ordered In0.25Al0.75As(100) in I4/mmm, 13.4 Å film by MACE-MPA-0 (machine-learned potential) → surface energy 0.25 J/m2
MoP(11-20) in P-6m2, 8.0 Å film by DFT (PBEsol) → mean distance to the nearest neighbour 2.398 Å, distance between the film's outermost nuclei 6.654 Å, shortest distance between two atoms 2.366 Å
Al5W(10-10) in P6322, 12.6 Å film by DFT (PBE) → calculated band gap 0.00 eV
CoTe2 in Pnnm, Ni incorporated on the Co sublattice, 1 in 8 by DFT (PBEsol) → lattice constant a 5.265 Å, lattice constant b 6.212 Å, lattice constant c 3.867 Å, mean distance from the doped site to its 6 nearest neighbours 2.581 Å, change in volume per atom 0.571 %
chalcopyrite AlCuS2 in I-42d, Ni incorporated on the Cu sublattice, 1 in 8 by PET-OMat-S (machine-learned potential) → substitution energy 0.72 eV
Cd3Hg3Se5Te in P3m1, neutral Se vacancy (site 5 of 5), 36-atom cell by DFT (PBEsol) (remark: doubtful) → net spin moment of the cell 0.144 μB, largest spin moment on one atom 0.025 μB
Au2Mn(110) in I4/mmm, 11.8 Å film by DFT (PBEsol) → work function 4.87 eV
ordered W0.5Mo0.5SSe in Cm, nanosheet, 1 layer by HSE06@PBE → electron affinity 3.32 eV
AuNi2Sn in Fm-3m by DFT (PBEsol) → lattice constant a 6.102 Å, density 12.66 g/cm³, mean distance to the nearest neighbour 2.642 Å, shortest distance between two atoms 2.642 Å
Cd3SeTe2(11-20) in P3m1, 9.2 Å film by Stillinger-Weber (force field) → surface energy 0.62 J/m2
SSeW, neutral Se vacancy in a sheet, 36-atom cell, from the pure elements by DFT (r2SCAN) → formation energy 2.58 eV
hcp Cu(0001), 10.5 Å film by DFT (PBE) → work function 4.77 eV; vs lab value: Cu (Fm-3m): work function 4.59 eV
CrO3 in Ama2, N substituting for O (site 3 of 3), 1 in 24 by rVV10 → substitution energy 4.39 eV
Zr3TiRe8 in P3m1 by PET-OMat-S (machine-learned potential) → volume 17.3 Å³/atom
BiBr3GaLa2 in P4/mmm by DFT (PBE) → volume 34.6 Å³/atom
CoNa2O4Ru(010) in C2/m, 6.1 Å film by DFT (PBE) (remark: doubtful) → density of states within about 0.2 eV of the Fermi level 0.390 states/eV per atom